Computed values

Calculations on TaTiCo6 (P4/mmm) with DFT-HSE06 yield an electronic density of states near the Fermi level (within about 0.2 eV) of 0.215 states/eV per atom.

Calculations on Zr3Sb2 (R-3m, rhombohedral) with DFT (LDA) yield an electronic density of states near the Fermi level (within about 0.2 eV) of 0.875 states/eV per atom.

Calculations on BaCu2InSn (I-4m2) with DFT-PBEsol yield an electronic density of states near the Fermi level (within about 0.2 eV) of 0.549 states/eV per atom, a modulus of rigidity (Hill average) of 29.63 GPa, a polycrystalline Young's modulus (Hill) of 76.24 GPa, an elastic stiffness coefficient c11 of 100.3 GPa, an elastic stiffness coefficient c12 of 24.40 GPa and an elastic stiffness coefficient c13 of 50.44 GPa.

With HISS+SOC, we obtain for AlZn2V (P4/mmm, tetragonal) an electronic density of states near the Fermi level (within about 0.2 eV) of 0.200 states/eV per atom and a Fermi velocity averaged over the Fermi surface of 6.869 10⁵ m/s.

With DFT-HSE06, we obtain for L11 CuPt (R-3m, rhombohedral) (+3% (11-20) biaxial strain) an electronic density of states near the Fermi level (within about 0.2 eV) of 0.315 states/eV per atom, a Fermi velocity averaged over the Fermi surface of 10.44 10⁵ m/s, a strain energy of 27.68 meV per atom and a mean in-plane normal stress in the tension-positive convention of 10.28 GPa.

With DFT-PBEsol, we obtain for Al2HfSi (I-4m2, tetragonal) an electronic density of states near the Fermi level (within about 0.2 eV) of 0.244 states/eV per atom, a Fermi velocity averaged over the Fermi surface of 5.134 10⁵ m/s, a polarization-averaged intraband plasma energy of 3.594 eV, a Drude plasma frequency for light polarized in the basal plane of 3.817 eV, a direction-averaged ρλ of 23.99 10⁻¹⁶ Ω m² and a basal-plane resistivity scaling figure of merit (ρ0λ) of 21.82 10⁻¹⁶ Ω m².

With LAK, we obtain for MoPt2-type Pt2V (Immm, orthorhombic) (+2% (001) biaxial strain) an electronic density of states near the Fermi level (within about 0.2 eV) of 0.692 states/eV per atom and a Fermi velocity averaged over the Fermi surface of 4.656 10⁵ m/s.

With DFT-HSE06, we obtain for Ru2CoAl4 (R-3m) an electronic density of states near the Fermi level (within about 0.2 eV) of 0.281 states/eV per atom, a modulus of rigidity (Hill average) of 76.60 GPa, a polycrystalline Young's modulus (Hill) of 200.0 GPa, an elastic stiffness coefficient c11 of 288.0 GPa, an elastic stiffness coefficient c12 of 125.7 GPa and an elastic stiffness coefficient c13 of 105.0 GPa.